Calculations on the reaction O-H* + Ge(OMe)4 → O-Ge(OMe)3* + MeOH (first ligand exchange) on α-cristobalite SiO₂(101) with a single-silanol surface concentration of 4.9 × 10¹⁴ cm⁻² (simulation cell of area 1.63 nm²) with transition-state theory on HSE06-D3(BJ)//r2SCAN+rVV10 with a ωB97M-V cluster correction (remark: r2SCAN+rVV10 missed its lab check on barriers) yield a decadic logarithm of the unimolecular rate constant (s⁻¹) for reaction of the adsorbed complex at 100 °C of 0.1, a decadic logarithm of the unimolecular rate constant (s⁻¹) for reaction of the adsorbed complex at 200 °C of 2.6, a decadic logarithm of the unimolecular rate constant (s⁻¹) for reaction of the adsorbed complex at 300 °C of 4.2 and a decadic logarithm of the unimolecular rate constant (s⁻¹) for reaction of the adsorbed complex at 400 °C of 5.4.
With transition-state theory on rev-vdW-DF2//r2SCAN+rVV10, we obtain for the reaction H2Se(g) → SeH* + H* (dissociative adsorption) at the two atoms of one dimer (bare Ge and bare Ge) on clean Ge(001)-(2×1) (surface supercell of 2.56 nm²) (remark: r2SCAN+rVV10 missed its lab check on barriers) a log k (base 10, s⁻¹) referenced to the adsorbed state, T = 300 °C of 10.7, a log k (base 10, s⁻¹) referenced to the adsorbed state, T = 400 °C of 10.9 and a log k (base 10, s⁻¹) referenced to the adsorbed state, T = 500 °C of 11.1.
Calculations on the etch step (*Ge)(*Si)(*SiH)SiF + HF(g) + H2O(g) → (*Ge)(*Si)SiF2 + *SiH2 + H2O(g) (HF breaking the Si-Si dimer bond, with H2O as the proton's relay; Ge in place of one of the site's Si neighbours) on silicon (100)-(2×1) with a single hydrogen on each dimer atom (cell area 1.18 nm²) with transition-state theory on HSE06-D3(BJ)//r2SCAN+rVV10 (remark: r2SCAN+rVV10 missed its lab check on barriers) yield a common logarithm of the elementary-step rate constant in s⁻¹ at 250 °C, referenced to the adsorbed state of 1.8 and a common logarithm of the elementary-step rate constant in s⁻¹ at 600 °C, referenced to the adsorbed state of 5.9.